Within HSE06, magnesium incorporated on the niobium sublattice (5-fold site) in tetragonal Nb₄N₃ (with 12.5% magnesium) is found to have an electronic DOS in a window of about ±0.4 eV centered on the Fermi energy of 0.265 states/eV per atom. Tin incorporated on the indium sublattice in cubic MgLaAgIn (F4̄3m, no. 216) (1/8 substitution) was studied in r2SCAN+SOC, where its electronic DOS in a window of about ±0.4 eV centered on the Fermi energy equals 0.386 states/eV per atom.